1. Ni(CH3N(CH3)CH2CHN(CH3)CH3)* → Ni* + CH3N(CH3)CH2CHN(CH3)CH3* on the Al-terminated NiAl(100) surface: harmonic transition-state theory on r²SCAN+rVV10//rev-vdW-DF2 (remark: the same calculation in rev-vdW-DF2 missed its lab check on barriers) log10(kf/s⁻¹) at 200 °C -1.7, log10(kf/s⁻¹) at 300 °C 0.8, log10(kf/s⁻¹) at 400 °C 2.6, log10 of the reverse rate constant in s⁻¹ at 300 °C, per site at unit coverages 2.3
2. conversion of H2O* + O* into 2 OH* on the Rh(100) slab: optB88-vdW//rev-vdW-DF2 (remark: not checked against measurements) ΔrE for separately adsorbed species -0.37 eV
3. Mg-Sn codoped zincblende GaN with 25% and 25% of the cations replaced, respectively, zero stress, one Ga24Mg12Sn12N48 special quasirandom structure (SQS): r²SCAN+rVV10 (remark: not checked against measurements) E − Ewz 19.0 meV per formula unit
4. orthorhombic (Pca2_1) HfO2(001) ferroelectric capacitor with W(110) electrodes at zero bias, 8 cation planes thick, bcc W strained to fit the film, abrupt single-domain model, polarization counted from cubic fluorite, with 1/2 N added for each outermost cation at its top interface, polarized toward the top interface: LDA on r²SCAN+rVV10 geometries (remark: not checked against measurements) internal electric field along the film normal (positive along the polarization) 1.1 MV/cm
5. bare Si(100) in the p(2×2) buckled-dimer reconstruction, C atom (in C6H7; bonded to H and 2 C; one of 4 alike) of reacted Pt(MeCp)Me3 (split into C8H13Pt (on Si) and CH3 (on Si)), adsorption density 0.85 nm⁻²: r²SCAN ΔSCF on r²SCAN+rVV10 geometries (remark: not checked against measurements; other products may be lower; less sure, as electrons probably drifted into a level that the hole pulls down) core-level C 1s binding-energy shift (relative to C bonded to H, 2 C and Pt in gaseous Pt(MeCp)Me3, a mean over 4 such atoms) -0.76 eV, final-state (screening) part of the C 1s shift (relative to C bonded to H, 2 C and Pt in gaseous Pt(MeCp)Me3, a mean over 4 such atoms) -1.65 eV
6. Mg at a (11-22)[1-100] STGB in hcp Ru, taking the place of ruthenium atoms, 4.23 solute atoms per square nanometre: r²SCAN + Landauer transport (remark: this method missed its lab check on pure metals' clean boundaries; may not be converged) ΔRA relative to the clean boundary 0.253 fΩ m², Sharvin-corrected specific resistance 0.645 fΩ m², average reflection probability R 52.0 %, specific Landauer conductance (per unit area) 0.8065 ×10¹⁵ S/m²
7. amorphous oxide with a metal composition of In:Ga:Zn = 1:1:4, O atom (neighbours Zn at 1.93 Å (which has 4 O), Zn at 1.99 Å (4 O), Zn at 2.00 Å (4 O), Zn at 2.05 Å (4 O)), defect-free, melt-quenched sample 6, broadened by 1 eV, energy scale aligned to the experimental peak of ZnO: LAK with a full core hole on r²SCAN geometries (remark: such values missed their lab check; a learned potential made the glass) O K-edge absorption threshold (taken at a cross-section of 0.25 Mb) 532.30 eV, centroid energy of the O K-edge absorption spectrum between 528 and 548 eV 538.41 eV, oxygen K-edge absorption peak energy (1st of 2 peaks) 536.2 eV, energy position of oxygen K-edge XANES peak 2 of 2 542.7 eV
8. SnF4(001), reaction Sn* + 4 F* + 2 H2O(g) → Sn vacancy + SnF2(OH)2(g) + 2 HF(g) at a top Sn atom (originally bonded to 6 F), periodic surface cell, 1.65 nm² in area: ωB97M-V//r²SCAN+rVV10 (remark: r2SCAN+rVV10 missed its lab check on which materials etch) ΔE_rxn per atom removed (overall reaction) 4.72 eV
9. α-quartz SiO2 in P3221, Zr on Si's site next to interstitial Li, charge 0, spin 1/2, about C2 symmetry, nucleus: O with 1 Si at 1.58 Å, 1 Li at 1.82 Å and 1 Zr at 2.08 Å, 2.08 Å from the atom with the most spin, mean of 2 alike: r²SCAN on HSE06 geometries oxygen-17 quadrupole coupling constant (QCC) -2.67 MHz, net unpaired spin inside the atomic Voronoi polyhedron 0.060 electrons
10. tetragonal magnesium fluoride, substitutional Cd impurity at the Mg site (CdMg): DFT-r2SCAN shortest Cd–F separation, defect charge -2 2.44 Å, off-center displacement of Cd (charge state -2) 0.84 Å
11. 6-atom Ir cluster on the bare m-WO3(001) surface, prior to any reaction with the substrate: HSE06+D3(BJ)//r²SCAN+rVV10 (remark: the same calculation in r2SCAN+rVV10 missed its lab check; the program warned about an electronic state) heaped or upright form energy, taken relative to the flat-lying form -2.35 eV
12. reaction Ta((CH3)3CN)(N(CH3)2)2(NH)* → Ta((CH3)3CN)(N(CH3)2)(NH)* + N(CH3)2* on N-terminated ε-TaN(10-11): rev-vdW-DF2 (remark: this method missed its lab check) barrier height from the adsorbed reactant to the transition state 0.46 eV
13. water attack on Si(SiH3)3-H (a cluster analogue of silicon) with Si–H bond rupture in aqueous media, in neat water with 6 additional explicit waters, direct route without adduct formation: PBE0-D3(BJ)/SMD//B3LYP-D4 (remark: this method missed its lab check) Gibbs free energy of association of the separated reactants into the reactant complex at 25 °C 18.4 kJ/mol, Gibbs free energy of activation for Si–O bond formation, Si–H bond cleavage and 4 H transfers at 25 °C relative to the separated reactants 134.0 kJ/mol, G_rel of the product complex (25 °C, reference: infinitely separated reactants) -11.8 kJ/mol
14. N_O near the interface of the SiO2-capped polar faces of GaN, a-SiO2/GaN(000-1) N-face, interface 2, 2.6 Å into the a-SiO2, site bonded to 2 Si: HISS (remark: one site in one model; the same calculation in HSE06 missed its lab check) +1/0 trap level above the GaN valence band edge 1.43 eV, 0/-1 trap level above the GaN valence band edge 2.64 eV
15. decomposition of surface-bound MoO(CH2CHCH2) to surface-bound Mo(CH2CHCH2) and oxygen adatom on Mo(111): rev-vdW-DF2 Mo-O bond length in the transition state (breaking bond) 2.97 Å, magnitude of the TS imaginary frequency with the slab atoms held fixed 132 cm^-1, net adsorbate charge at the transition state from Bader analysis -1.34 e, ZPE difference between transition state and initial state 0.02 eV
16. adsorption structure of GaCl3 on bare, non-hydroxylated m-HfO2(-111), undissociated, 0.76 molecules/nm²: ωB97M-V//r²SCAN+rVV10 (remark: not checked against measurements; counts from the monomer, though the vapour can be largely dimers) electronic adsorption energy ΔE_ads, exothermic negative -3.13 eV